With r²SCAN+rVV10, we obtain for AgCuHgGeTe4 in I-4 (remark: without scattering by electrons) a lattice thermal conductivity along a at 300 K by the Boltzmann equation in r2SCAN of 1.28 W/(m K), a lattice thermal conductivity along b at 300 K by the Boltzmann equation in r2SCAN of 1.28 W/(m K), a lattice thermal conductivity along c at 300 K by the Boltzmann equation in r2SCAN of 1.30 W/(m K), a mean lattice thermal conductivity with one isotope of each element at 300 K by the Boltzmann equation in r2SCAN of 1.30 W/(m K) and a lattice thermal conductivity in its best direction at 300 K by the Boltzmann equation in r2SCAN of 1.30 W/(m K).